{"compound": "SrAgAs", "space_group": "P63/mmc", "system": "+2.4% uniaxial strain along [1-100]", "method": "DFT (r2SCAN)", "strain-induced change in total energy [meV per atom]": 4.502, "uniaxial tensile stress (negative in compression) [GPa]": 2.387}
{"compound": "SrZrO3", "space_group": "Imma", "system": "sheared by +3.6% between the [010] and [001] axes", "method": "PET-OMat-S (machine-learned potential)", "strain-induced change in total energy [meV per atom]": 4.386, "shear component of the stress tensor [GPa]": 2.749}